According to GGA-PBE, willemite-II Si₃N₄ (+3.38% shear strain between [001] and [110]) (remark: doubtful) has a hole mass (harmonic mean over directions) of 1.262 m_e.